First-principles data

| Crystal | Symmetry | System | Method | Remark | Result |
|---|---|---|---|---|---|
| Li4Cd3ZnP4 | I-42m, No. 121 | gap: HSE06, wavelength: 1550, thickness: 500 | r²SCAN with independent particles and HSE06's gap, where absorption reaches 1 per μm | - | E(α = 1 μm⁻¹) 1.68 eV |
| AgSiF5 | I-4 | gap: HSE06, wavelength: 589, thickness: 500 | r²SCAN with independent particles and HSE06's gap, where absorption reaches 1 per μm | by direct transitions alone, 1.01 eV above the indirect gap | E(α = 1 μm⁻¹) 6.01 eV |
| SnClF | P4/nmm | - | r²SCAN+rVV10 with independent particles and HSE06's gap, where absorption reaches 1 per μm | by direct transitions alone, 1.00 eV above the indirect gap | E(α = 1 μm⁻¹) 4.25 eV |
| K4SeS | P4/mmm, No. 123 | gap: G0W0, wavelength: 589, thickness: 500 | r²SCAN with independent particles and G0W0's gap, where absorption reaches 1 per μm | - | E(α = 1 μm⁻¹) 4.35 eV |
| thortveitite-type Ca2As2O7 | C2/m | - | r²SCAN with independent particles and G0W0's gap, where absorption reaches 1 per μm | - | E(α = 1 μm⁻¹) 7.04 eV |
| CsAuS | Cmcm | - | r²SCAN+rVV10 with independent particles and HSE06's gap, where absorption reaches 1 per μm | by direct transitions alone, 0.30 eV above the indirect gap | E(α = 1 μm⁻¹) 3.02 eV |
| beta-gallium monoselenide | - | - | r²SCAN+rVV10 with independent particles and HSE06's gap, where absorption reaches 1 per μm | - | E(α = 1 μm⁻¹) 2.08 eV |
| caesium hexafluorohafnate | P-3m1, No. 164 | gap: HSE06, wavelength: 589, thickness: 500 | r²SCAN with independent particles and HSE06's gap, where absorption reaches 1 per μm | - | E(α = 1 μm⁻¹) 9.75 eV |
| HgAsS3 | P-1, No. 2 | gap: HSE06, wavelength: 589, thickness: 500 | r²SCAN with independent particles and HSE06's gap, where absorption reaches 1 per μm | by direct transitions alone, 0.48 eV above the indirect gap | E(α = 1 μm⁻¹) 2.78 eV |
| SnWO4 | P21/c | - | r²SCAN with independent particles and HSE06's gap, where absorption reaches 1 per μm | by direct transitions alone, 0.06 eV above the indirect gap | E(α = 1 μm⁻¹) 3.20 eV |
| Ba3LuSb2O9 | Immm, No. 71 | gap: G0W0, wavelength: 311, thickness: 500 | r²SCAN with independent particles and G0W0's gap, where absorption reaches 1 per μm | by direct transitions alone, 0.14 eV above the indirect gap | E(α = 1 μm⁻¹) 3.50 eV |
| ThTeSe | Pnma, No. 62 | - | an independent-particle absorption spectrum (r²SCAN+rVV10, shifted to HSE06's gap) | - | E(α = 1 μm⁻¹) 1.59 eV; high-frequency dielectric constant ε∞ in the independent-particle approximation 11.23; spread in the absorption edge across light polarizations 0.09 eV; calculated absorption onset relative to the band gap 1.06 eV |
| TcOF5 | Pna21, No. 33 | - | r²SCAN+rVV10 with independent particles and HSE06's gap, where absorption reaches 1 per μm | - | E(α = 1 μm⁻¹) 3.76 eV |
| BSeBr | Pnma | gap: HSE06, wavelength: 589, thickness: 500 | r²SCAN with independent particles and HSE06's gap, where absorption reaches 1 per μm | by direct transitions alone, 0.12 eV above the indirect gap | E(α = 1 μm⁻¹) 3.08 eV |
| TiSn2O4 | P42/mbc, No. 135 | - | an independent-particle absorption spectrum (r²SCAN, shifted to HSE06's gap) | by direct transitions alone, 0.06 eV above the indirect gap | E(α = 1 μm⁻¹) 2.01 eV |
| gallium monophosphide | - | - | r²SCAN with independent particles and r²SCAN's gap, where absorption reaches 1 per μm | by direct transitions alone, 0.58 eV above the indirect gap | E(α = 1 μm⁻¹) 2.42 eV |
| RbKWO4 | C2/m | gap: HSE06, wavelength: 589, thickness: 500 | r²SCAN with independent particles and HSE06's gap, where absorption reaches 1 per μm | by direct transitions alone, 0.48 eV above the indirect gap | E(α = 1 μm⁻¹) 6.68 eV |
| zinc-blende GaSb | F-43m | - | r²SCAN+rVV10 with independent particles and G0W0's gap, where absorption reaches 1 per μm | - | E(α = 1 μm⁻¹) 0.98 eV |
| chromium dichloride | P42/mnm, No. 136 | gap: HSE06, wavelength: 589, thickness: 500 | r²SCAN+rVV10 with independent particles and HSE06's gap, where absorption reaches 1 per μm | by direct transitions alone, 0.04 eV above the indirect gap | E(α = 1 μm⁻¹) 3.51 eV |
| NbTeCl | R3m, No. 160 | gap: HSE06, wavelength: 589, thickness: 500 | r²SCAN+rVV10 with independent particles and HSE06's gap, where absorption reaches 1 per μm | by direct transitions alone, 0.57 eV above the indirect gap | E(α = 1 μm⁻¹) 2.05 eV |
| KWSbO6 | Imma, No. 74 | - | r²SCAN with independent particles and HSE06's gap, where absorption reaches 1 per μm | by direct transitions alone, 0.11 eV above the indirect gap | E(α = 1 μm⁻¹) 4.43 eV |
| stannous sulfide | Cmc21, No. 36 | - | r²SCAN+rVV10 with independent particles and HSE06's gap, where absorption reaches 1 per μm | - | E(α = 1 μm⁻¹) 0.49 eV |
| tungsten(VI) dioxydibromide | Cc, No. 9 | - | an independent-particle absorption spectrum (r²SCAN+D4, shifted to HSE06's gap) | - | E(α = 1 μm⁻¹) 2.39 eV; high-frequency dielectric constant ε∞ in the independent-particle approximation 5.82; spread in the absorption edge across light polarizations 0.42 eV; α(350 nm) 62.43 per μm; calculated absorption onset relative to the band gap 0.32 eV |
| Sr3Al2N4 | Pnna, No. 52 | - | r²SCAN with independent particles and HSE06's gap, where absorption reaches 1 per μm | by direct transitions alone, 0.56 eV above the indirect gap | E(α = 1 μm⁻¹) 3.57 eV |